* ZnMn₄S₈ (zinc manganese sulfide) [F-43m]: HSE06 theoretical band gap E_g 0.00 eV
* Mn₂HfTe₄ (manganese hafnium telluride) [C2/m]: HSE06 theoretical band gap E_g 0.33 eV
* Fr₂LaF₆ (francium lanthanum fluoride) [P-62m]: r2SCAN theoretical band gap E_g 0.00 eV
* LaBSe₃ [Pna2₁]: HSE06 theoretical band gap E_g 2.78 eV
* GaAl₂P₃ (gallium aluminum phosphide) [Cc]: GW (G₀W₀@r2SCAN) theoretical band gap E_g 2.60 eV
* RbNiTc₂O₈ (rubidium nickel technetium oxide) [C2/m]: HSE06 theoretical band gap E_g 0.00 eV
* Sc₄C₃ (scandium carbide) [I-43d]: HSE06 theoretical band gap E_g 1.01 eV
* Ca-La-Ni compound Ca₂LaNi₉ [R-3m]: r2SCAN theoretical band gap E_g 0.00 eV
* filled skutterudite CeOs₄Sb₁₂: r2SCAN theoretical band gap E_g 0.00 eV; vs experiment: optical gap 0.03 eV (filled skutterudite, optical)
* LiAc3Cr2O9 [C2]: HSE06 theoretical band gap E_g 2.60 eV
* BaPb₂O₂Te [P2₁/m]: HSE06 theoretical band gap E_g 2.18 eV
* Pt-Cr-Al compound Pt₂CrAl [P4/mmm]: r2SCAN theoretical band gap E_g 0.00 eV
* SrAs (strontium arsenide) [Immm]: HSE06 theoretical band gap E_g 0.39 eV
* CrMnSi₂ (chromium manganese silicide) [P2₁]: HSE06 theoretical band gap E_g 0.00 eV
* ErYNCl₃ [C2/m]: HSE06 (remark: 4f levels left out) theoretical band gap E_g 3.14 eV
* C₂₄H₃₄N₂O₂Si₂ [P-1]: HSE06 theoretical band gap E_g 5.07 eV
* Sr₂PtTiO₆ (strontium platinum titanium oxide) [P2₁/c]: HSE06 theoretical band gap E_g 2.65 eV
* Tl₃SeF [P2₁/m]: r2SCAN+rVV10 theoretical band gap E_g 0.35 eV
* Au₃Sb (gold antimonide) [Cmcm]: HSE06 theoretical band gap E_g 0.00 eV
* C₁₁H₁₂Cl₂N₂S₂ [Fdd2]: HSE06 theoretical band gap E_g 3.81 eV
* AlOF [Pnma]: HSE06 theoretical band gap E_g 7.46 eV
* Ag6IrF12 [R-3]: HSE06 theoretical band gap E_g 0.00 eV
* Li₅NbO₅ (lithium niobium oxide) [C2/m]: GW (G₀W₀@r2SCAN) theoretical band gap E_g 5.43 eV
* Cs₂GaBr₅ (cesium gallium bromide) [I4mm]: HSE06 theoretical band gap E_g 3.50 eV
* Ca₇HfN₆ (calcium hafnium nitride) [Ibam]: HSE06 theoretical band gap E_g 2.07 eV
* CaAg4F7 [P-1]: HSE06 theoretical band gap E_g 0.00 eV
* ordered Rb₀.₅Na₀.₅SbO₂ [C2]: r2SCAN theoretical band gap E_g 2.65 eV
* CaNb2F12 [C2]: r2SCAN+rVV10 theoretical band gap E_g 6.18 eV
* TlSnIF₂ [P2₁/m]: HSE06 theoretical band gap E_g 3.06 eV
* Dy-Hg compound DyHg₂ [P6/mmm]: r2SCAN (remark: 4f levels left out) theoretical band gap E_g 0.00 eV
* Nb₉WO₂₅ (niobium tungsten oxide) [C2]: HSE06 theoretical band gap E_g 0.12 eV
* Ni₃RuGe₂ (nickel ruthenium germanide) [Pmc2₁]: HSE06 theoretical band gap E_g 0.00 eV